Calculated properties

compound & symmetry & functional & result \\
\hline
triclinic C15H19BBr2Fe & P-1 & r²SCAN+rVV10 & electrons per atom (filled shells, Br 4p) 5.2; band centre from the valence band top (filled shells, Br 4p) -3.50 eV \\
cubic Ba2TiNbO6 & Fm-3m & r²SCAN+U & electrons per atom (filled shells, Ba 5p) 5.9; band centre from the valence band top (filled shells, Ba 5p) -13.38 eV; electrons per atom (filled shells, Ti 3d) 2.1; band centre from the valence band top (filled shells, Ti 3d) -4.77 eV; electrons per atom (filled shells, Nb 4d) 2.7; band centre from the valence band top (filled shells, Nb 4d) -5.85 eV \\
monoclinic Ba2Au2Ge & C2/m & DFT-r2SCAN & electrons per atom (filled shells, Ba 5p) 6.0; band centre from the Fermi level (filled shells, Ba 5p) -13.90 eV; electrons per atom (filled shells, Au 5d) 9.8; band centre from the Fermi level (filled shells, Au 5d) -4.47 eV; electrons per atom (filled shells, Ge 4s) 1.7; band centre from the Fermi level (filled shells, Ge 4s) -7.97 eV \\
monoclinic PbTcO4Br & C2/m & r²SCAN+rVV10 & electrons per atom (filled shells, Pb 6s) 1.9; band centre from the valence band top (filled shells, Pb 6s) -5.68 eV; electrons per atom (filled shells, Pb 6p) 0.9; band centre from the valence band top (filled shells, Pb 6p) -3.02 eV; electrons per atom (filled shells, Tc 4d) 4.2; band centre from the valence band top (filled shells, Tc 4d) -5.63 eV \\
orthorhombic La3Zn3Ge & Imm2 & DFT-r2SCAN & electrons per atom (filled shells, Ge 4s) 1.5; band centre from the Fermi level (filled shells, Ge 4s) -8.40 eV; electrons per atom (filled shells, Ge 4p) 3.4; band centre from the Fermi level (filled shells, Ge 4p) -2.18 eV \\
monoclinic Rb3Sr2UO6 & C2/m & r²SCAN+U & electrons per atom (filled shells, Rb 4p) 5.9; band centre from the valence band top (filled shells, Rb 4p) -11.47 eV; electrons per atom (filled shells, U 6d) 1.7; band centre from the valence band top (filled shells, U 6d) -3.44 eV; electrons per atom (filled shells, U 5f) 2.6; band centre from the valence band top (filled shells, U 5f) -1.42 eV \\
tetragonal BaSrZrO4 & I4mm & DFT-r2SCAN & electrons per atom (filled shells, Ba 5p) 5.9; band centre from the valence band top (filled shells, Ba 5p) -10.45 eV; electrons per atom (filled shells, Zr 4d) 1.9; band centre from the valence band top (filled shells, Zr 4d) -2.69 eV; electrons per atom (filled shells, O 2p) 5.2; band centre from the valence band top (filled shells, O 2p) -1.43 eV \\
tetragonal CdFeI4 & I-4 & r²SCAN+U+rVV10 & electrons per atom (filled shells, Cd 4d) 10; band centre from the valence band top (filled shells, Cd 4d) -7.81 eV; electrons per atom (filled shells, Fe 3d) 6.3; band centre from the valence band top (filled shells, Fe 3d) -3.93 eV; electrons per atom (filled shells, I 5p) 5.5; band centre from the valence band top (filled shells, I 5p) -1.54 eV \\
tetragonal Sc4Au5In & P4/mmm & DFT-r2SCAN & electrons per atom (filled shells, In 5p) 2.4; band centre from the Fermi level (filled shells, In 5p) -3.57 eV \\
LaYSi & I4/mmm & DFT-r2SCAN & electrons per atom (filled shells, La 5d) 2.1; band centre from the Fermi level (filled shells, La 5d) -1.48 eV; electrons per atom (filled shells, La 4f) 0.1; band centre from the Fermi level (filled shells, La 4f) -1.21 eV; electrons per atom (filled shells, Y 4d) 2.0; band centre from the Fermi level (filled shells, Y 4d) -1.63 eV \\
Ba2CaO3 & P-3m1 & DFT-r2SCAN & electrons per atom (filled shells, Ba 5p) 5.9; band centre from the valence band top (filled shells, Ba 5p) -10.81 eV; electrons per atom (filled shells, O 2p) 5.4; band centre from the valence band top (filled shells, O 2p) -0.86 eV \\
tetragonal Sc2Ir5P2 & P4/mmm & DFT-r2SCAN & electrons per atom (filled shells, Sc 3d) 1.8; band centre from the Fermi level (filled shells, Sc 3d) -2.87 eV; electrons per atom (filled shells, Ir 5d) 8.0; band centre from the Fermi level (filled shells, Ir 5d) -3.24 eV; electrons per atom (filled shells, P 3p) 3.5; band centre from the Fermi level (filled shells, P 3p) -6.15 eV \\
cubic Ba2Ru3O9 & I23 & DFT-r2SCAN & electrons per atom (filled shells, Ba 5p) 5.9; band centre from the Fermi level (filled shells, Ba 5p) -11.89 eV; electrons per atom (filled shells, Ru 4d) 5.7; band centre from the Fermi level (filled shells, Ru 4d) -4.40 eV; electrons per atom (filled shells, O 2p) 4.9; band centre from the Fermi level (filled shells, O 2p) -3.84 eV \\
SrRhPb & C2/m & DFT-r2SCAN & electrons per atom (filled shells, Rh 4d) 8.6; band centre from the Fermi level (filled shells, Rh 4d) -1.95 eV; electrons per atom (filled shells, Pb 6s) 1.7; band centre from the Fermi level (filled shells, Pb 6s) -8.84 eV; electrons per atom (filled shells, Pb 6p) 3.0; band centre from the Fermi level (filled shells, Pb 6p) -2.25 eV \\
orthorhombic K4EuSi3O9 & Ama2 & DFT-r2SCAN & electrons per atom (filled shells, K 3p) 5.9; band centre from the valence band top (filled shells, K 3p) -16.52 eV; electrons per atom (filled shells, Eu 5d) 0.8; band centre from the valence band top (filled shells, Eu 5d) -6.80 eV; electrons per atom (filled shells, Eu 4f) 7.0; band centre from the valence band top (filled shells, Eu 4f) -0.07 eV \\
monoclinic K3GeSe3 & C2/m & r²SCAN+rVV10 & electrons per atom (filled shells, K 3p) 6.0; band centre from the valence band top (filled shells, K 3p) -13.42 eV; electrons per atom (filled shells, Ge 4s) 1.3; band centre from the valence band top (filled shells, Ge 4s) -8.73 eV; electrons per atom (filled shells, Ge 4p) 2.4; electrons per atom (filled shells, Se 4p) 4.9 \\